[rev-vdW-DF2] Hf in place of one Zr atom 4.3 Å below the Si-terminated ZrSi2(021) surface, axes c < a < b: height h of Hf above the top atoms of the bare surface = -4.34 Å, displacement Δr of Hf from its nominal lattice site = 0.01 Å, distance between Hf and the closest Si atom = 2.70 Å, net Bader charge of Hf = 1.29 e, maximum host-atom displacement = 0.02 Å